formula & symmetry & case & theory & result \\
\hline
argutite (GeO$_{2}$) & - & nickel incorporated on the germanium sublattice (NiGe), 1 in 16 & DFT-r2SCAN & lattice parameter along the a axis 4.403 angstrom; length of lattice vector c 2.869 angstrom; average bond length at the dopant site (6 nearest neighbors) 1.872 angstrom; relative variation of the volume per atom -0.386 % \\
Ba$_{3}$Sr$_{5}$Mg & Imm2 & - & PET-MAD-S 1.6 (machine-learned potential) & bulk modulus 13 GPa \\
ordered LaIn$_{0.2}$Al$_{0.8}$ & P4/mmm & zinc incorporated on the aluminum sublattice (ZnAl) (site 2 of 2), 1 in 16 & DFT-PBEsol & average DOS within approximately ±0.4 eV of the Fermi level 0.633 states/eV per atom \\
6H-Ba$_{4}$Ta$_{2}$O$_{9}$ & P6$_{3}$/m & phosphorus incorporated on the oxygen sublattice (PO) (4-fold site), 1 in 18 & DFT-PBEsol & energy of substitution 5.4 eV \\
L12 VPt$_{3}$ & - & lutetium incorporated on the vanadium sublattice ($\mathrm{Lu_{V}}$), 1 in 8 & MACE-MPA-0 (machine-learned potential) & energy of substitution -2.4 eV \\
Zn2NBr & Pna21 & (100) surface, 6.2 Å film & DFT-PBEsol & specific surface energy 0.5 J/m2 \\
HgP$_{2}$ & P6$_{3}$/mmc & (11-20) surface, 9.9 Å film & DFT-PBEsol & specific surface energy 0.6 J/m2 \\
Ba$_{4}$Sr$_{8}$MgIn$_{3}$ & I4mm & - & DFT-r2SCAN & average DOS within approximately ±0.4 eV of the Fermi level 0.950 states/eV per atom; mixing energy relative to BaSr$_{2}$Mg and BaSr$_{2}$In in the P4mm structure -4.693 meV/atom \\
Ba$_{2}$AgIn$_{3}$Sn$_{4}$ & P-4m2 & neutral silver on the indium site (AgIn) (5-fold site), 30-atom cell & optB88-vdW & average DOS within approximately ±0.4 eV of the Fermi level 0.380 states/eV per atom \\
Sn8Ge3Si5 & Pm & As substituting for Si (site 3 of 5), 1 in 10 & MS1 & average DOS within approximately ±0.4 eV of the Fermi level 0.135 states/eV per atom \\
Ta$_{6}$Nb & C2/m & (100) surface, 15.4 Å film & DFT-PBEsol & specific surface energy 2.8 J/m2 \\
Fe$_{6}$Cr$_{2}$MoMn$_{3}$ & Immm & - & DFT-PBEsol & net magnetic moment μ 1.2 μB/atom \\